1. amorphous InGaZnO4, H atom (neighbours Ga at 1.64 Å (which has 3 O), Zn at 1.86 Å (2 O); nearest O at 2.53 and 2.73 Å) at an O vacancy holding one H (charge -1; as H on metal; the missing O was bonded to 1 In, 2 Ga and 1 Zn; nearest metals Zn at 1.8 Å, Ga at 2.2 Å, Ga at 2.4 Å, In at 2.5 Å and Ga at 2.9 Å): r²SCAN (remark: such values missed their lab check, which had only other elements; a learned potential made the glass; it may ionize in a larger cell; metals trap two of the electrons, and in HSE06 such forms are almost never as stable as charge +1; includes a lasting rearrangement of the glass) quadrupolar coupling C_Q(²H) 0.051 MHz, quadrupole asymmetry parameter η 0.34